Simulation summary

CrMo2V (F-43m) by r2SCAN → states at the Fermi level 0.52 per eV per atom
Mg2S6Tl2U (C2/m) by r2SCAN+rVV10 → electron density of states mass 29 m_e, effective density of conduction states at 300 K 3.9e+21 per cm³, distance to the next conduction band 0.22 eV, hole mass 1.7 m_e, hole density of states mass 4.1 m_e, effective density of valence states at 300 K 2.1e+20 per cm³
hexagonal Laves phase LuOs2 by r2SCAN → unscreened plasma energy of free electrons 4.03 eV, least unscreened plasma energy over polarisations 3.31 eV, lowest plasmon 16.27 eV, plasmonic quality −ε1/ε2 at 633 nm 0.06, sunlight absorbed by an opaque piece 37 %, daylight through a 10 nm film 15 %
Ru2Si (Pnma) by r2SCAN → unscreened plasma energy of free electrons 3.64 eV, least unscreened plasma energy over polarisations 2.97 eV, plasmonic quality −ε1/ε2 at 633 nm 0.01, sunlight absorbed by an opaque piece 37 %, daylight through a 10 nm film 14 %, width of hyperbolic range 0.00 eV